First-principles data

Task: estimate the HSE06+D3(BJ) result for interstitial O near the interface of amorphous Al2O3 on monolayer MoS2 (5.5 Å into the amorphous Al2O3 from interface 1, bonded to 2 Al + 1 O at charge +1, bonded to 3 Al at charge -2) (remark: one site in one model; the glass itself may hold the carrier; this method missed its lab check; includes rebonding).
Answer: vertical +1 → 0 transition level above the valence band maximum of monolayer MoS$_2$ 1.92 eV, reorganisation energy released in charge state 0 after vertical charge transition from +1 1.80 eV and mass-weighted atomic displacement on charge capture or emission, ΔQ (+1/0) 5.3 amu^½ Å